Computed values

Calculations on Al5 As6 In1 in P-3m1, No. 164 with MACE-MPA-0 (machine-learned potential) yield a bulk modulus B_0 of 74 GPa.

Calculations on ordered Ga0.8Al0.2P0.4Sb0.6 in P1, No. 1 with DFT-r2SCAN yield an average volume per atom of 25.2 Å3/atom.

Calculations on Cd2 O8 Ti3 in R-3m, No. 166 with DFT-PBEsol yield a conduction-band effective mass of 0.47 m0.

Calculations on a neutral missing Nb atom in B4 Mo1 Nb1 in P6/mmm, No. 191 (24-atom cell) with DFT-PBE yield a mean density of states in a window of roughly ±0.4 eV centred on E_F of 0.357 states/eV per atom.